| compound | space group | system | method | calculated E$_{g}$^dir [eV] |
|---|---|---|---|---|
| Ba$_{2}$InO$_{3}$Br | No. 129 | under biaxial strain of +2% in the (001) plane | evGW@r2SCAN | 4.161 |